Computed values

| Compound | Space group | System | Method | Remark | Result |
|---|---|---|---|---|---|
| 4H-SiC | P6₃mc | Ru_{C}, 4H, C(k) site, neutral charge state, defect concentration 1×10²⁰ cm⁻³ | r²SCAN + T-matrix and Boltzmann transport | this method missed its lab check | mean inverse phonon lifetime at 2 THz from the defect mass difference alone 0.90 ns⁻¹; mean inverse phonon lifetime at 3 THz from the defect mass difference alone 6.5 ns⁻¹; mean inverse phonon lifetime at 4 THz from the defect mass difference alone 40 ns⁻¹; mean inverse phonon lifetime at 6 THz from the defect mass difference alone 370 ns⁻¹; mean inverse phonon lifetime at 8 THz from the defect mass difference alone 90 ns⁻¹; mean inverse phonon lifetime at 12 THz from the defect mass difference alone 73 ns⁻¹ |
| α-Ga₂O₃ | R3̄c | Na_{Ga}, q = -2, defect density 1×10²⁰ cm⁻³, without phonon-carrier scattering | HSE06 (partly with r²SCAN force constants) + T-matrix and Boltzmann transport | the same calculation in r2SCAN missed its lab check on dopants that give free carriers | mean inverse phonon lifetime at 1.5 THz from the defect mass difference alone 0.10 ns⁻¹; mean inverse phonon lifetime at 2 THz from the defect mass difference alone 0.34 ns⁻¹; mean inverse phonon lifetime at 3 THz from the defect mass difference alone 1.9 ns⁻¹; mean inverse phonon lifetime at 4 THz from the defect mass difference alone 9.0 ns⁻¹; mean inverse phonon lifetime at 6 THz from the defect mass difference alone 38 ns⁻¹; mean inverse phonon lifetime at 8 THz from the defect mass difference alone 47 ns⁻¹ |
| zinc-blende GaAs | F-43m | Ba on Ga's site, charge -1, Ba relaxed off the site, no free-carrier scattering, 1e20 defects/cm³ | r²SCAN + T-matrix and Boltzmann transport | this method missed its lab check on dopants that give free carriers; rough, as an atom is too loosely held to be harmonic | mean inverse phonon lifetime at 0.5 THz from the defect mass difference alone 0.011 ns⁻¹; mean inverse phonon lifetime at 1 THz from the defect mass difference alone 0.26 ns⁻¹; mean inverse phonon lifetime at 1.5 THz from the defect mass difference alone 3.2 ns⁻¹; mean inverse phonon lifetime at 2 THz from the defect mass difference alone 29 ns⁻¹; mean inverse phonon lifetime at 3 THz from the defect mass difference alone 15 ns⁻¹; mean inverse phonon lifetime at 4 THz from the defect mass difference alone 3.8 ns⁻¹ |
| zinc-blende AlP | - | Cl_{P}, q = +2, defect density 1×10²⁰ cm⁻³, without phonon-carrier scattering | PBEsol (partly with r²SCAN force constants) + T-matrix and Boltzmann transport | the same calculation in r2SCAN missed its lab check on dopants that give free carriers | mean inverse phonon lifetime at 1 THz from the defect mass difference alone 0.0012 ns⁻¹; mean inverse phonon lifetime at 1.5 THz from the defect mass difference alone 0.0067 ns⁻¹; mean inverse phonon lifetime at 2 THz from the defect mass difference alone 0.026 ns⁻¹; mean inverse phonon lifetime at 3 THz from the defect mass difference alone 0.31 ns⁻¹; mean inverse phonon lifetime at 4 THz from the defect mass difference alone 1.1 ns⁻¹; mean inverse phonon lifetime at 6 THz from the defect mass difference alone 0.90 ns⁻¹ |
| MgO | - | B_{Mg}, q = 0, 1 unpaired e⁻, off-site B, n_def = 1 × 10²⁰ cm⁻³ | PBEsol (partly with r²SCAN force constants) + T-matrix and Boltzmann transport | the same calculation in r2SCAN missed its lab check; leaves out scattering by the defect's spin or reorientation | mean inverse phonon lifetime at 2 THz from the defect mass difference alone 0.029 ns⁻¹; mean inverse phonon lifetime at 3 THz from the defect mass difference alone 0.15 ns⁻¹; mean inverse phonon lifetime at 4 THz from the defect mass difference alone 0.47 ns⁻¹; mean inverse phonon lifetime at 6 THz from the defect mass difference alone 2.4 ns⁻¹; mean inverse phonon lifetime at 8 THz from the defect mass difference alone 11 ns⁻¹; mean inverse phonon lifetime at 12 THz from the defect mass difference alone 14 ns⁻¹ |
| diamond cubic Si | Fd-3m | Sc on Si's site, charge +1, Sc relaxed off the site, no free-carrier scattering, 1e20 defects/cm³ | HSE06 (partly with r²SCAN force constants) + T-matrix and Boltzmann transport | the same calculation in r2SCAN missed its lab check on dopants that give free carriers; rough, as its electronic state depends on the k-points; rough, as it relaxed to another structure than r2SCAN's; that move may be an artifact of one k-point; rough, as its distortion may be an artifact of one k-point | mean inverse phonon lifetime at 1 THz from the defect mass difference alone 0.0097 ns⁻¹; mean inverse phonon lifetime at 1.5 THz from the defect mass difference alone 0.054 ns⁻¹; mean inverse phonon lifetime at 2 THz from the defect mass difference alone 0.20 ns⁻¹; mean inverse phonon lifetime at 3 THz from the defect mass difference alone 2.2 ns⁻¹; mean inverse phonon lifetime at 4 THz from the defect mass difference alone 15 ns⁻¹; mean inverse phonon lifetime at 6 THz from the defect mass difference alone 12 ns⁻¹ |
| rhombohedral GaInZnO₄ | R3m | F_{O}, ordered structure, O site coordinated by 1 Ga and 3 Zn, +1 charge state, electron-phonon scattering neglected, defect concentration 1×10²⁰ cm⁻³ | r²SCAN + T-matrix and Boltzmann transport | this method missed its lab check on dopants that give free carriers; the real, disordered material conducts heat much less well | mean inverse phonon lifetime at 0.5 THz from the defect mass difference alone 1.1e-05 ns⁻¹; mean inverse phonon lifetime at 1 THz from the defect mass difference alone 0.00017 ns⁻¹; mean inverse phonon lifetime at 1.5 THz from the defect mass difference alone 0.00087 ns⁻¹; mean inverse phonon lifetime at 2 THz from the defect mass difference alone 0.0030 ns⁻¹; mean inverse phonon lifetime at 3 THz from the defect mass difference alone 0.023 ns⁻¹; mean inverse phonon lifetime at 4 THz from the defect mass difference alone 0.043 ns⁻¹ |